{"formula": "VB", "sg": "Pnma", "case": "(001) surface, 4.3 Å film", "xc": "PBEsol", "density of states N(E) averaged over approximately EF ± 0.2 eV [states/eV per atom]": 0.864}